crystal	system	functional	remark	E_sol, Lu from bixbyite Lu2O3, monoclinic HfO2 given off [eV per Lu]
a free-standing (001) film of 6 cation layers cut from polar orthorhombic (Pca21) Hf0.5Zr0.5O2	polar axis c, Hf and Zr in alternate planes, 1×2 cell, with 2 × (OH⁻ added on the positive face and H⁺ added on the negative face), doped with 2 Lu for Hf and 1 O vacancy per 53 Å² cell, dopants in the outermost cation layer at the polarization's negative face	r2SCAN+rVV10	not checked against measurements	-0.279